DFT results

Crystal; Space group; System; Functional; Remark; Surface energy per unit area [J/m²]; expt.
NO2; P-1; (11-1) surface; r²SCAN+rVV10; -; 0.18; -
LaHg2; P63/mmc; (11-20) facet; r2SCAN; -; 0.77; -
nickel beryllide (NiBe); P213; (211) facet, nonmagnetic calculation; r2SCAN; -; 2.43; -
BiPaO4; I41/amd; (112) facet; r2SCAN; -; 0.64; -
Ba4Ni2ScRuO12; R3m; (10-14) facet; r²SCAN+U; may be polar; 1.17; -
magnesium aluminate (MgAl2O4); I-4; (110) facet; r2SCAN; -; 1.36; MgAl2O4 (spinel, Fd-3m): mean surface energy 1.8 J/m² (surface enthalpy, average over faces, derived indirectly, oxide melt solution calorimetry)
ThFe2Ge2; I4/mmm; (116) facet; r2SCAN; -; 1.34; -
Mn2Pt2AlSi; P21/m; (102) facet; r2SCAN; -; 1.47; -
BaAu2(AsO4)2; P-1; (011) facet; r2SCAN; -; 0.16; -
orthorhombic dimanganese boride; -; (113) facet; r2SCAN; -; 2.67; -
ε-diiron nitride; P-31m; (0001) facet; r2SCAN; -; 1.55; -
B2AsP; I-42d; (116) surface; r2SCAN; may be polar; 1.84; -
Ni3AlSi2; P6/mmm; (20-21) facet, nonmagnetic calculation; r2SCAN; -; 1.89; -
Fr2Nd2MgCdPo6; Amm2; (001) facet; r²SCAN+rVV10; -; 0.37; -
ZrNbSi; Pnma; (102) facet; r2SCAN; -; 2.39; -
Mn2FeS3; I-4m2; (105) surface; r2SCAN; may be polar; 0.83; -
Mo16Co13Si19; Amm2; (001) facet, nonmagnetic calculation; r2SCAN; -; 2.49; -
MnFeB; C2/m; (001) facet; r2SCAN; -; 2.33; -
YBiO4; P2/c; (11-1) facet; r2SCAN; -; 0.88; -
ZnCoSe2; P-4m2; (100) facet; r²SCAN+rVV10; -; 0.70; -
C26H22O2N6S16; P-1; (001) facet; r²SCAN+rVV10; -; 0.20; -
LaPd5; P6/mmm; (10-13) surface; r2SCAN; -; 1.58; -
CaFeSn3; Pm-3n; (111) facet; r2SCAN; -; 0.76; -
Cu2O3; Fdd2; (111) surface; r2SCAN; may be polar; 0.84; -
Fe2MnAl; I4/mmm; (110) facet; r2SCAN; -; 2.10; -
Os2TaAl; P-3m1; (11-20) facet; r2SCAN; -; 3.00; -
Mg2(CH2O2N)(BO3); Ama2; (110) surface; r²SCAN+rVV10; perhaps lowered by a distortion; 0.62; -
Nb10V14GaSn7H2; Cmmm; (001) facet; PBEsol; -; 2.00; -
K4TlAgS4; I222; (100) facet; r2SCAN; -; 0.31; -
Na4Li7Cu3SnTe9; C2221; (601) surface; r2SCAN; may be polar; 0.33; -
MnCoRhAs; F-43m; (110) facet; r2SCAN; -; 1.29; -
InTaF6; R-3; (11-20) surface; r2SCAN; -; 0.10; -